Relaxed structures from a DFT study of interstitial H near the interface of SiO2 on the polar faces of 4H-SiC (model 3)

They can include metastable forms and reference structures, such as a clean host or a free molecule. Learned potentials proposed many of the starting structures, and made any amorphous part.

A periodic cell (C91H9O62Si119, charge +1), relaxed in r2SCAN:
281
Lattice="11.0972 0 0 -0.4268 11.089 0 -0.2774 0.1456 26.3739" pbc="T T T"
C 4.121 4.505 0.595
C 3.267 7.494 0.579
C 0.033 0.06 0.735
C 8.027 0.796 0.659
C 5.024 1.533 0.685
C 1.954 2.192 0.738
C 10.124 3.02 0.715
C 7.131 3.772 0.665
C 1.149 5.229 0.731
C 6.307 6.717 0.747
C 5.503 9.653 0.663
C 9.292 5.975 0.781
C 0.327 8.181 0.779
C 8.504 8.991 0.808
C 2.41 10.418 0.829
Si 3.711 2.76 1.22
Si 9.766 1.271 1.259
Si 6.733 2.035 1.295
Si 0.721 3.505 1.32
Si 8.844 4.25 1.308
Si 5.846 4.989 1.292
Si 2.86 5.747 1.252
Si 8.024 7.212 1.329
Si 5.007 7.949 1.287
Si 4.184 10.892 1.267
Si -0.11 6.464 1.354
Si 2.022 8.666 1.362
Si 10.224 9.454 1.392
Si 7.168 10.192 1.356
Si 1.62 0.552 1.607
C 9.724 1.283 3.188
C 6.722 2.028 3.187
C 3.717 2.768 3.153
C 0.742 3.505 3.217
C 8.849 4.243 3.205
C 5.854 4.987 3.184
C 2.879 5.737 3.167
C -0.102 6.466 3.24
C 8.011 7.223 3.218
C 5.004 7.947 3.186
C 7.159 10.17 3.229
C 4.164 10.895 3.186
C 2.034 8.672 3.251
C 10.171 9.432 3.272
C 1.609 0.55 3.399
Si 6.295 0.305 3.834
Si 8.434 2.515 3.822
Si 5.432 3.262 3.805
Si 2.453 4.007 3.813
Si 10.56 4.742 3.846
Si 7.571 5.481 3.823
Si 4.578 6.221 3.817
Si 6.718 8.438 3.834
Si 3.738 9.175 3.846
Si 3.339 1.055 3.87
Si 0.305 1.8 3.891
Si 1.605 6.95 3.857
Si 9.72 7.702 3.865
Si 0.762 9.892 3.931
Si 8.874 10.659 3.858
C 6.296 0.3 5.732
C 8.432 2.517 5.726
C 5.437 3.261 5.711
C 2.457 4.005 5.723
C 10.567 4.744 5.745
C 7.573 5.481 5.725
C 4.582 6.222 5.72
C 6.717 8.433 5.733
C 3.735 9.179 5.747
C 3.325 1.051 5.762
C 0.315 1.793 5.777
C 1.606 6.956 5.755
C 9.715 7.7 5.761
C 0.756 9.907 5.809
C 8.864 10.653 5.755
Si 6.719 2.028 6.338
Si 8.858 4.248 6.345
Si 5.861 4.989 6.337
Si 1.606 0.559 6.39
Si 9.708 1.29 6.371
Si 3.737 2.779 6.357
Si 0.753 3.519 6.373
Si 2.882 5.726 6.362
Si -0.1 6.469 6.375
Si 8.002 7.205 6.355
Si 5.01 7.941 6.358
Si 2.037 8.674 6.395
Si 10.138 9.42 6.398
Si 7.151 10.154 6.357
Si 4.167 10.9 6.37
C 6.716 2.024 8.227
C 3.728 2.778 8.247
C 8.866 4.252 8.234
C 5.857 4.99 8.231
C 8.008 7.207 8.245
C 1.6 0.559 8.292
C 9.711 1.286 8.254
C 0.756 3.518 8.27
C 2.877 5.728 8.261
C -0.095 6.478 8.273
C 5.006 7.938 8.254
C 2.031 8.679 8.292
C 10.139 9.424 8.296
C 7.152 10.146 8.252
C 4.159 10.897 8.258
Si 7.15 3.758 8.827
Si 10.983 0.064 8.916
Si 8.003 0.788 8.854
Si 5 1.542 8.862
Si 2.035 2.288 8.908
Si 10.141 3.009 8.867
Si 4.148 4.495 8.879
Si 1.176 5.243 8.905
Si 9.293 5.983 8.871
Si 6.303 6.716 8.859
Si 3.303 7.441 8.908
Si 0.324 8.199 8.928
Si 8.436 8.919 8.906
Si 5.44 9.662 8.874
Si 2.454 10.407 8.901
C 7.997 0.776 10.734
C 7.153 3.761 10.696
C 6.31 6.72 10.744
C 10.976 0.071 10.839
C 4.988 1.542 10.753
C 2.037 2.293 10.83
C 10.141 2.998 10.754
C 4.137 4.497 10.782
C 1.169 5.245 10.816
C 9.309 5.988 10.764
C 3.295 7.436 10.828
C 8.445 8.909 10.829
C 5.437 9.656 10.766
C 2.45 10.411 10.805
C 0.329 8.213 10.859
Si 6.716 2.029 11.28
Si 8.87 4.252 11.305
Si 5.868 4.991 11.304
Si 1.601 0.563 11.418
Si 9.659 1.301 11.423
Si 0.729 3.519 11.412
Si 8.014 7.163 11.43
Si 5.019 7.925 11.384
Si 7.147 10.146 11.381
Si 4.168 10.898 11.38
Si 3.755 2.788 11.458
Si 2.864 5.709 11.472
Si -0.096 6.481 11.454
Si 2.047 8.697 11.46
Si 10.136 9.44 11.485
C 6.71 2.009 13.094
C 8.895 4.265 13.131
C 5.848 4.998 13.123
C 1.606 0.593 13.33
C 0.7 3.522 13.305
C 5.022 7.893 13.264
C 7.135 10.121 13.261
C 4.187 10.894 13.274
C 9.61 1.312 13.363
C 3.782 2.796 13.449
C -0.073 6.495 13.385
C 8.017 7.122 13.366
C 2.08 8.726 13.418
C 2.856 5.694 13.458
C 10.141 9.466 13.474
Si 6.323 0.347 13.772
Si 0.233 1.802 13.849
Si 6.733 8.366 13.846
Si 3.368 1.041 13.897
Si 8.274 2.668 13.864
Si 5.644 3.313 13.893
Si 10.498 4.766 13.886
Si 7.527 5.276 13.884
Si 4.632 6.152 13.868
Si 0.793 9.982 13.926
Si 2.38 3.929 14.046
Si 1.63 7.005 14.034
Si 9.701 7.683 14.014
Si 3.861 9.174 13.958
Si 8.762 10.678 14.002
C 7.156 3.741 15.114
O 6.437 0.561 15.391
O 3.423 0.872 15.535
O 0.167 1.79 15.474
O 10.191 4.832 15.517
O 4.867 5.958 15.479
H 9.7 7.671 15.5
O 6.687 8.272 15.473
O 4.199 9.156 15.603
O 8.451 10.683 15.64
O 2.038 3.66 15.687
O 1.695 7.304 15.692
O 1.089 10.194 15.792
H 7.161 3.735 16.2
H 1.159 9.305 16.195
Si 1.009 2.673 16.529
Si 5.534 8.758 16.501
Si 7.099 11.113 16.461
Si 2.51 0.286 16.691
Si 10.482 4.879 17.105
Si 4.713 6.057 17.075
Si 1.843 6.749 17.225
O 6.278 9.966 17.286
O 1.748 1.515 17.393
O 7.905 1.208 17.47
O -0.046 3.411 17.499
O 0.595 5.833 17.49
O 3.165 5.886 17.451
O 5.193 7.548 17.515
O 5.493 4.868 17.809
O 2.77 10.552 17.854
O 9.312 5.508 18.028
O 1.784 7.892 18.366
Si 7.602 1.672 18.97
O 7.037 3.186 19.003
Si 5.724 4.103 19.216
O 10.511 7.645 19.425
Si 9.624 6.265 19.462
Si 2.6 10.53 19.488
O 4.469 3.166 19.633
O 6.528 0.687 19.697
Si 0.908 8.222 19.719
O 9 1.613 19.783
O 1.157 9.836 19.824
O 3.836 9.596 19.948
O 8.181 6.671 20.03
O 3.073 0.939 20.092
O 10.436 5.165 20.347
O 5.979 5.218 20.352
O 5.894 7.871 20.514
Si 3.86 2.188 20.788
Si 6.774 6.549 20.808
O 1.395 7.623 21.145
Si 4.798 8.925 21.07
Si 6.29 0.604 21.315
Si 9.063 1.694 21.393
O 5.038 1.548 21.692
O 2.924 3.051 21.767
O 9.416 3.194 21.83
Si 10.361 4.497 21.823
O 5.593 10.161 21.765
O 10.136 0.659 21.998
O 7.615 1.239 21.987
O 2.793 5.694 22.091
O 3.836 8.113 22.067
Si 2.481 7.27 22.305
O 7.1 6.384 22.386
O 0.695 4.141 22.451
Si 2.295 4.254 22.639
O 9.647 5.587 22.754
O 8.733 9.641 23.248
Si 8.263 6.001 23.435
Si 9.5 11.059 23.442
O 2.007 7.605 23.851
O -0.127 11.017 24.107
O 2.709 4.192 24.216
O 8.666 7.284 24.309
Si 8.052 8.747 24.415
O 9.029 0.843 24.454
O 7.799 4.898 24.49
O 6.445 8.619 24.51
O 5.29 4.163 24.594
O 7.126 2.431 24.653
O 4.069 6.419 24.747
O 3.953 9.123 24.676
O 5.961 11.105 24.651
Si 3.16 7.745 25.046
Si 3.922 4.837 25.105
Si 7.59 0.997 25.18
Si 6.763 3.884 25.187
Si 5.382 9.68 25.182
Si 0.821 0.396 25.554
O 1.361 1.971 25.692
O 8.533 9.45 25.782
O 1.743 10.551 25.778
H 4.754 1.661 25.96
H 9.879 3.19 25.991
H 0.818 5.369 26.006
H 6.048 6.861 26.025
H 9.051 6.134 26.067
H 0.05 8.338 26.055

A periodic cell (C91H9O62Si119, charge +1), relaxed in r2SCAN:
281
Lattice="11.0972 0 0 -0.4268 11.089 0 -0.2774 0.1456 26.3739" pbc="T T T"
C 4.12 4.497 0.595
C 3.268 7.486 0.583
C 0.033 0.053 0.74
C 8.027 0.789 0.664
C 5.025 1.526 0.689
C 1.954 2.185 0.742
C 10.124 3.013 0.719
C 7.132 3.766 0.667
C 1.149 5.222 0.735
C 5.503 9.646 0.668
C 9.293 5.968 0.785
C 6.307 6.71 0.75
C 0.328 8.174 0.783
C 8.504 8.985 0.813
C 2.411 10.411 0.834
Si 3.711 2.753 1.223
Si 9.767 1.264 1.263
Si 6.733 2.029 1.298
Si 0.721 3.498 1.324
Si 8.845 4.243 1.311
Si 5.846 4.982 1.293
Si 2.861 5.74 1.254
Si 8.024 7.205 1.332
Si 5.007 7.942 1.29
Si 4.184 10.885 1.272
Si -0.109 6.457 1.357
Si 2.023 8.659 1.365
Si 10.224 9.447 1.396
Si 7.168 10.185 1.36
Si 1.62 0.545 1.611
C 9.725 1.276 3.192
C 6.722 2.022 3.191
C 3.718 2.761 3.156
C 0.742 3.498 3.22
C 8.85 4.236 3.208
C 5.854 4.98 3.186
C 2.88 5.73 3.17
C -0.102 6.459 3.244
C 8.011 7.216 3.221
C 5.005 7.941 3.19
C 7.16 10.163 3.234
C 4.164 10.888 3.191
C 2.034 8.665 3.255
C 10.172 9.425 3.276
C 1.61 0.543 3.403
Si 6.296 0.298 3.838
Si 8.434 2.509 3.825
Si 5.432 3.256 3.808
Si 2.454 4.001 3.816
Si 10.56 4.735 3.849
Si 7.572 5.475 3.826
Si 4.579 6.215 3.821
Si 6.718 8.431 3.838
Si 3.34 1.048 3.874
Si 0.306 1.793 3.895
Si 1.606 6.943 3.861
Si 9.721 7.695 3.868
Si 3.738 9.168 3.851
Si 0.763 9.885 3.935
Si 8.874 10.652 3.862
C 6.297 0.294 5.736
C 8.432 2.511 5.73
C 5.438 3.256 5.714
C 2.458 3.999 5.727
C 10.568 4.738 5.748
C 7.573 5.474 5.728
C 4.582 6.216 5.724
C 6.717 8.426 5.737
C 3.326 1.044 5.766
C 0.317 1.787 5.78
C 1.607 6.949 5.759
C 9.715 7.693 5.764
C 3.736 9.172 5.752
C 0.757 9.899 5.813
C 8.865 10.646 5.759
Si 6.719 2.022 6.34
Si 8.859 4.242 6.347
Si 5.861 4.983 6.34
Si 1.608 0.552 6.394
Si 9.709 1.284 6.373
Si 3.738 2.773 6.36
Si 0.754 3.513 6.375
Si 2.883 5.719 6.367
Si -0.1 6.463 6.38
Si 8.003 7.199 6.359
Si 5.01 7.935 6.363
Si 2.038 8.668 6.401
Si 10.139 9.413 6.401
Si 7.152 10.147 6.36
Si 4.168 10.893 6.375
C 6.716 2.018 8.23
C 3.73 2.771 8.249
C 8.867 4.248 8.236
C 5.858 4.984 8.235
C 8.009 7.201 8.25
C 1.603 0.553 8.295
C 9.712 1.279 8.256
C 0.758 3.512 8.271
C 2.879 5.722 8.266
C -0.094 6.472 8.278
C 5.006 7.932 8.261
C 2.033 8.672 8.298
C 10.141 9.417 8.3
C 7.152 10.139 8.256
C 4.159 10.889 8.265
Si 7.151 3.752 8.829
Si 10.987 0.056 8.917
Si 8.003 0.782 8.851
Si 4.999 1.535 8.865
Si 2.037 2.282 8.912
Si 10.143 3.005 8.864
Si 4.148 4.488 8.883
Si 1.177 5.237 8.909
Si 9.294 5.978 8.876
Si 6.304 6.71 8.864
Si 3.303 7.436 8.919
Si 0.327 8.192 8.935
Si 8.438 8.913 8.909
Si 5.441 9.655 8.88
Si 2.454 10.4 8.911
C 7.996 0.77 10.733
C 7.155 3.754 10.699
C 10.979 0.064 10.837
C 4.988 1.534 10.757
C 2.038 2.288 10.829
C 10.143 2.997 10.751
C 4.139 4.488 10.785
C 1.17 5.24 10.818
C 9.311 5.984 10.769
C 6.311 6.714 10.751
C 3.295 7.431 10.84
C 8.448 8.904 10.836
C 5.439 9.649 10.777
C 2.449 10.404 10.813
C 0.334 8.206 10.865
Si 6.714 2.024 11.277
Si 8.872 4.248 11.307
Si 5.867 4.984 11.306
Si 1.603 0.559 11.434
Si 9.664 1.299 11.396
Si 0.734 3.515 11.411
Si 8.015 7.156 11.436
Si 5.019 7.917 11.394
Si 7.15 10.14 11.373
Si 4.164 10.892 11.387
Si 3.753 2.779 11.464
Si 2.866 5.7 11.479
Si -0.093 6.476 11.462
Si 2.046 8.695 11.491
Si 10.149 9.432 11.488
C 6.708 2.003 13.095
C 8.897 4.259 13.134
C 5.849 4.989 13.127
C 1.601 0.59 13.326
C 9.609 1.312 13.337
C 0.697 3.518 13.301
C 5.026 7.887 13.278
C 7.137 10.119 13.281
C 4.184 10.884 13.28
C -0.07 6.49 13.388
C 8.018 7.115 13.378
C 2.074 8.722 13.437
C 3.783 2.783 13.458
C 2.858 5.677 13.454
C 10.154 9.459 13.477
Si 6.309 0.345 13.755
Si 0.239 1.796 13.838
Si 3.354 1.027 13.924
Si 8.27 2.668 13.858
Si 5.634 3.307 13.893
Si 10.503 4.764 13.893
Si 7.526 5.266 13.886
Si 4.628 6.14 13.871
Si 6.733 8.353 13.858
Si 8.794 10.671 13.864
Si 1.64 6.995 14.049
Si 9.708 7.677 14.021
Si 3.844 9.162 13.967
Si 2.376 3.912 14.052
Si 0.81 9.995 14.067
C 7.154 3.729 15.116
O 6.44 0.556 15.387
O 3.41 0.831 15.549
O 0.039 1.814 15.465
O 10.199 4.832 15.522
O 4.883 5.96 15.481
H 9.699 7.671 15.506
O 6.72 8.345 15.493
O 4.206 9.145 15.608
O 2.011 3.6 15.681
O 1.743 7.195 15.688
O 0.973 10.249 15.724
O 8.492 10.781 15.704
H 9.678 0.131 16.136
H 7.157 3.736 16.202
Si 0.973 2.624 16.529
Si 5.516 8.742 16.508
Si 6.976 11.152 16.543
Si 2.389 0.155 16.605
Si 10.495 4.873 17.113
Si 4.715 6.038 17.079
Si 1.855 6.735 17.239
O 1.661 1.419 17.342
O 6.237 9.964 17.329
O 7.912 1.216 17.505
O -0.06 3.392 17.505
O 0.606 5.815 17.518
O 3.179 5.858 17.472
O 5.213 7.528 17.518
O 5.518 4.856 17.803
O 2.725 10.522 17.813
O 9.311 5.502 18.021
O 1.824 7.833 18.421
Si 7.606 1.699 19.02
O 7.048 3.205 19.031
Si 5.718 4.112 19.225
O 10.505 7.64 19.42
Si 2.584 10.523 19.433
Si 9.618 6.262 19.455
O 4.472 3.162 19.624
O 6.532 0.694 19.703
Si 0.909 8.206 19.724
O 9.012 1.62 19.804
O 1.157 9.82 19.826
O 3.842 9.615 19.917
O 8.168 6.67 20.016
O 3.067 0.935 20.056
O 10.415 5.154 20.346
O 5.959 5.231 20.357
O 5.886 7.881 20.514
Si 3.841 2.178 20.765
Si 6.767 6.559 20.806
Si 4.777 8.934 21.052
O 1.354 7.616 21.172
Si 6.275 0.604 21.325
Si 9.062 1.696 21.421
O 5.02 1.546 21.682
O 2.911 3.05 21.743
Si 10.358 4.501 21.827
O 5.58 10.162 21.763
O 9.413 3.194 21.856
O 10.13 0.651 22.01
O 7.603 1.244 21.991
O 3.809 8.128 22.048
O 2.797 5.697 22.09
Si 2.465 7.271 22.305
O 0.694 4.147 22.449
O 7.103 6.391 22.382
Si 2.297 4.253 22.627
O 9.647 5.593 22.758
O 8.733 9.63 23.253
Si 8.26 6 23.435
Si 9.501 11.046 23.452
O 2.007 7.597 23.859
O -0.126 11.007 24.114
O 2.714 4.182 24.204
O 8.661 7.276 24.321
Si 8.05 8.739 24.422
O 9.027 0.832 24.459
O 7.795 4.89 24.483
O 6.443 8.614 24.515
O 5.29 4.153 24.596
O 7.129 2.424 24.657
O 4.071 6.411 24.75
O 3.953 9.115 24.679
O 5.959 11.1 24.655
Si 3.161 7.736 25.049
Si 3.921 4.827 25.102
Si 7.589 0.989 25.186
Si 6.764 3.877 25.188
Si 5.379 9.674 25.185
Si 0.823 0.389 25.559
O 1.361 1.964 25.695
O 8.531 9.445 25.786
O 1.745 10.544 25.783
H 4.754 1.654 25.964
H 9.88 3.182 25.994
H 0.818 5.362 26.009
H 6.048 6.855 26.028
H 9.052 6.128 26.07
H 0.05 8.331 26.058

A periodic cell (C91H9O62Si119, charge -1), relaxed in r2SCAN:
281
Lattice="11.0972 0 0 -0.4268 11.089 0 -0.2774 0.1456 26.3739" pbc="T T T"
C 4.125 4.5 0.602
C 3.276 7.487 0.576
C 0.04 0.054 0.735
C 8.034 0.792 0.661
C 5.03 1.528 0.687
C 1.961 2.186 0.74
C 10.131 3.014 0.715
C 7.133 3.766 0.668
C 1.157 5.223 0.732
C 6.315 6.711 0.747
C 5.512 9.649 0.664
C 9.3 5.968 0.777
C 0.335 8.174 0.778
C 8.513 8.986 0.807
C 2.417 10.411 0.828
Si 3.718 2.754 1.228
Si 9.774 1.265 1.266
Si 6.738 2.029 1.302
Si 0.728 3.499 1.325
Si 8.85 4.244 1.31
Si 5.851 4.985 1.3
Si 2.866 5.742 1.259
Si 8.032 7.205 1.331
Si 5.015 7.943 1.29
Si 4.191 10.886 1.273
Si -0.103 6.457 1.357
Si 2.031 8.659 1.364
Si 10.232 9.447 1.397
Si 7.177 10.187 1.36
Si 1.627 0.545 1.609
C 9.732 1.275 3.187
C 6.729 2.021 3.188
C 3.724 2.76 3.154
C 0.749 3.497 3.216
C 8.856 4.235 3.201
C 5.861 4.98 3.185
C 2.886 5.73 3.167
C -0.095 6.458 3.238
C 8.019 7.216 3.215
C 5.012 7.94 3.184
C 2.042 8.665 3.248
C 7.167 10.162 3.228
C 4.171 10.887 3.185
C 10.179 9.425 3.27
C 1.617 0.542 3.397
Si 6.302 0.297 3.841
Si 8.441 2.507 3.829
Si 5.439 3.254 3.814
Si 2.46 4 3.821
Si 7.579 5.473 3.829
Si 4.586 6.215 3.825
Si 6.726 8.431 3.84
Si 3.346 1.046 3.879
Si 0.313 1.791 3.899
Si 10.567 4.734 3.851
Si 1.612 6.943 3.864
Si 9.728 7.694 3.871
Si 3.745 9.167 3.853
Si 0.77 9.884 3.938
Si 8.882 10.651 3.866
C 6.303 0.291 5.73
C 8.44 2.507 5.724
C 5.445 3.252 5.71
C 2.465 3.997 5.721
C 10.575 4.734 5.741
C 7.581 5.471 5.721
C 4.59 6.214 5.719
C 6.724 8.424 5.73
C 3.744 9.17 5.744
C 3.332 1.04 5.762
C 0.323 1.783 5.774
C 1.614 6.947 5.752
C 9.722 7.691 5.757
C 0.764 9.897 5.806
C 8.871 10.644 5.753
Si 6.727 2.018 6.349
Si 5.869 4.98 6.346
Si 1.613 0.548 6.404
Si 9.716 1.28 6.383
Si 3.744 2.769 6.367
Si 0.76 3.509 6.381
Si 8.867 4.238 6.354
Si 2.89 5.718 6.372
Si -0.094 6.459 6.383
Si 8.01 7.195 6.363
Si 5.018 7.933 6.37
Si 2.045 8.666 6.406
Si 10.146 9.411 6.41
Si 7.158 10.145 6.367
Si 4.175 10.889 6.383
C 6.724 2.012 8.226
C 3.736 2.766 8.243
C 8.874 4.241 8.23
C 5.866 4.979 8.226
C 8.015 7.194 8.24
C 7.158 10.135 8.246
C 1.607 0.547 8.29
C 9.719 1.273 8.252
C 0.765 3.506 8.264
C 2.887 5.72 8.257
C -0.088 6.465 8.264
C 5.014 7.929 8.253
C 2.041 8.67 8.286
C 10.146 9.412 8.293
C 4.166 10.885 8.26
Si 7.159 3.746 8.837
Si 10.992 0.05 8.937
Si 8.012 0.773 8.868
Si 5.007 1.529 8.874
Si 2.042 2.274 8.922
Si 10.151 2.996 8.877
Si 4.156 4.483 8.886
Si 1.184 5.231 8.91
Si 9.301 5.973 8.88
Si 6.31 6.706 8.869
Si 3.31 7.436 8.925
Si 0.336 8.185 8.937
Si 8.439 8.908 8.917
Si 5.452 9.653 8.894
Si 2.459 10.396 8.923
C 8.005 0.76 10.733
C 10.153 2.986 10.749
C 7.164 3.747 10.697
C 6.314 6.706 10.742
C 4.996 1.528 10.751
C 2.044 2.279 10.823
C 4.147 4.483 10.772
C 1.18 5.231 10.801
C 9.317 5.976 10.761
C 3.3 7.434 10.827
C 0.345 8.191 10.835
C 8.444 8.892 10.812
C 5.452 9.647 10.775
C 2.453 10.403 10.811
C 10.554 11.139 10.84
Si 6.725 2.01 11.288
Si 8.885 4.239 11.315
Si 5.874 4.978 11.309
Si 9.666 1.284 11.44
Si 0.743 3.508 11.421
Si 8.018 7.153 11.439
Si 5.024 7.918 11.401
Si 7.171 10.132 11.429
Si 4.172 10.883 11.399
Si 1.601 0.552 11.46
Si 3.762 2.772 11.465
Si 2.875 5.702 11.469
Si -0.081 6.469 11.459
Si 2.039 8.698 11.508
Si 10.143 9.399 11.49
C 6.716 1.991 13.094
C 8.909 4.256 13.136
C 5.855 4.982 13.123
C 1.606 0.604 13.341
C 9.61 1.327 13.337
C 0.72 3.517 13.294
C 5.031 7.888 13.272
C 7.192 10.121 13.3
C 4.196 10.881 13.275
C 3.796 2.783 13.432
C 2.87 5.684 13.415
C -0.055 6.466 13.375
C 8.013 7.099 13.366
C 2.054 8.744 13.427
C 10.143 9.363 13.368
Si 6.348 0.314 13.775
Si 8.289 2.647 13.849
Si 3.367 1.025 13.915
Si 0.225 1.79 13.882
Si 5.649 3.293 13.886
Si 10.525 4.749 13.889
Si 7.535 5.264 13.88
Si 4.633 6.144 13.857
Si 6.752 8.378 13.858
Si 2.4 3.925 14.025
Si 1.655 7.016 14.013
Si 9.715 7.662 13.974
Si 3.825 9.16 13.958
Si 0.685 10.053 14.139
Si 8.974 10.679 14.122
H 10.415 11.007 14.894
C 7.164 3.725 15.106
O 6.398 0.559 15.396
O 3.471 0.9 15.544
O 0.052 2.051 15.48
O 10.217 4.829 15.53
O 4.821 5.916 15.476
H 9.714 7.663 15.463
O 6.673 8.234 15.488
O 4.19 9.132 15.597
O 2.116 3.673 15.674
O 1.821 7.19 15.653
O 8.371 10.609 15.703
O 1.195 10.161 15.764
H 7.172 3.713 16.191
Si 1.068 2.707 16.529
Si 5.504 8.727 16.494
Si 7.034 11.081 16.468
Si 2.477 0.182 16.597
Si 10.535 4.917 17.106
Si 4.671 6.022 17.068
Si 1.87 6.789 17.21
O 1.721 1.455 17.306
O 6.209 9.943 17.306
O 7.824 1.196 17.477
O 3.138 5.844 17.507
O 0.525 6.011 17.48
O 5.162 7.51 17.511
O 0.129 3.524 17.57
O 5.481 4.841 17.803
O 2.824 10.611 17.847
O 9.331 5.47 18.057
O 1.873 7.89 18.405
Si 7.566 1.66 18.971
O 7.03 3.183 19.052
Si 5.722 4.116 19.221
Si 9.661 6.285 19.448
O 10.541 7.668 19.433
Si 2.614 10.563 19.443
O 6.497 0.688 19.728
O 4.471 3.198 19.688
Si 0.946 8.247 19.696
O 8.975 1.579 19.775
O 1.178 9.861 19.815
O 8.216 6.699 20.029
O 3.84 9.63 19.97
O 3.08 0.954 20.118
O 5.994 5.257 20.333
O 10.461 5.205 20.379
O 5.925 7.914 20.506
Si 3.86 2.193 20.812
Si 6.798 6.583 20.78
Si 4.803 8.942 21.063
O 1.406 7.66 21.153
Si 6.278 0.61 21.342
Si 9.055 1.687 21.377
O 5.038 1.563 21.735
O 2.92 3.045 21.805
O 9.416 3.191 21.796
Si 10.359 4.496 21.823
O 5.586 10.168 21.803
O 10.139 0.669 21.998
O 7.618 1.235 22.004
O 2.777 5.693 22.095
O 3.868 8.089 22.061
Si 2.491 7.279 22.29
O 7.111 6.412 22.367
O 0.683 4.129 22.474
Si 2.283 4.256 22.65
O 9.634 5.547 22.792
O 8.745 9.646 23.247
Si 8.249 6.009 23.43
Si 9.509 11.065 23.436
O 2.03 7.604 23.85
O -0.119 11.02 24.105
O 2.688 4.209 24.233
O 8.679 7.289 24.301
Si 8.066 8.75 24.414
O 9.042 0.837 24.463
O 7.738 4.939 24.498
O 6.46 8.626 24.514
O 5.266 4.112 24.606
O 7.162 2.442 24.654
O 3.969 9.117 24.677
O 5.968 11.113 24.659
O 4.091 6.409 24.752
Si 3.179 7.736 25.043
Si 3.917 4.828 25.114
Si 7.602 1 25.184
Si 6.751 3.881 25.193
Si 5.393 9.682 25.185
Si 0.827 0.392 25.555
O 1.368 1.966 25.692
O 8.548 9.447 25.782
O 1.75 10.547 25.776
H 4.759 1.657 25.962
H 9.888 3.181 25.99
H 0.827 5.362 26.007
H 6.056 6.852 26.026
H 9.058 6.128 26.063
H 0.057 8.332 26.054
